Simulation summary

With r2SCAN+rVV10, we obtain for Ni at an interstitial site (Niᵢ) in 3R-InSe (remark: a lower state may be missing) a unpaired electrons (charge +1) of 1, a unpaired electrons (charge 0) of 0.0 and a local moment on the Ni atom (charge +1, in its PAW sphere) of 0.53 μB. Calculations on the reaction N-H* + As(NMe2)3 → N-As(NMe2)2* + HNMe2 (first ligand exchange) on β-Si₃N₄(0001) with NH₂ at 6.0 × 10¹⁴ cm⁻² and NH at 6.0 × 10¹⁴ cm⁻² (1.50 nm² supercell) with rev-vdW-DF2//r2SCAN+rVV10 (remark: r2SCAN+rVV10 missed its lab check on barriers; includes a rearrangement after desorption) yield an overall barrier (largest rise from any state to a later one, desorption included) of 1.18 eV. Calculations on the gas-phase AlHF₂ + SiH₄ ligand-exchange product complex before dissociation into AlH₂F and SiH₃F (singlet spin state) with r2SCAN-D4//ωB97X-D3(BJ) (remark: not checked against measurements) yield an enthalpy at 298 K relative to the separated reactants of 9.1 kJ/mol. With PBEsol + Kubo-Greenwood, we obtain for chemical (antisite) disorder in orthorhombic Co₂Si [Pnma, #62] (Bragg–Williams S = 0.74 (1 perfect order, 0 complete disorder), ferromagnetic initial moments, no thermal vibrations, orientationally averaged) (remark: not checked against measurements; may be somewhat high, as the method gives the perfect crystal a resistivity too; the host has few or slow carriers, so it may be off severalfold; any ferromagnetism of this host is weak, and may not be real) a residual resistivity of one spin channel alone (spin parallel to the starting moments) of 250 μΩ cm and a residual resistivity of one spin channel alone (spin antiparallel to the starting moments) of 440 μΩ cm.